Calculated properties

formula & system & method & remark & result \\
\hline
amorphous oxide with a metal composition of In:Ga:Zn = 5:1:3 & Ga atom (bonded to 4 O; 3.70 Å from the defect) at an O vacancy with one H 2.4 Å away (charge -1; as H on metal; the missing O was bonded to 2 In, 1 Ga and 1 Zn; the metals nearest to the vacant site are In at 1.5 Å, In at 1.8 Å, Zn at 2.6 Å, Ga at 2.9 Å and Zn at 3.7 Å) & r2SCAN & such values missed their lab check; a learned potential made the glass; it may ionize in a larger cell; metals trap two of the electrons, and in HSE06 such forms are almost never as stable as charge +1 & quadrupole coupling C_Q of ⁷¹Ga -8.7 MHz; field-gradient asymmetry η 0.39 \\
amorphous In-Ga-Zn oxide (In:Ga:Zn = 4:1:1) & Ga atom (bonded to 4 O; 3.26 Å from the defect) at an O vacancy (charge 0; the missing O was bonded to 2 In, 1 Ga and 1 Zn; nearest metals Zn at 1.7 Å, Ga at 1.7 Å, In at 2.4 Å, In at 2.4 Å and Ga at 3.3 Å) & r2SCAN & such values missed their lab check; a learned potential made the glass & quadrupole coupling C_Q of ⁷¹Ga 16.3 MHz; field-gradient asymmetry η 0.26 \\
amorphous Ga2O3 & Ga atom (bonded to 5 O at 1.82 to 2.15 Å), defect-free, quenched sample 6 & r2SCAN & such values missed their lab check; a learned potential made the glass & quadrupole coupling C_Q of ⁷¹Ga -21.5 MHz; field-gradient asymmetry η 0.68 \\
amorphous oxide with a metal composition of In:Ga:Zn = 2:1:1 & Ga atom (bonded to 4 O; 3.74 Å from the defect) at an O vacancy holding one H (charge -1; as H on metal; the missing O was bonded to 1 Ga and 2 Zn; nearest metals Zn at 1.6 Å, Ga at 1.6 Å, Zn at 2.6 Å, Zn at 2.7 Å and Zn at 3.4 Å) & HSE06 on r2SCAN geometries & such values missed their lab check; a learned potential made the glass; it may ionize in a larger cell; metals trap two of the electrons, and in HSE06 such forms are almost never as stable as charge +1 & quadrupole coupling C_Q of ⁷¹Ga -9.6 MHz \\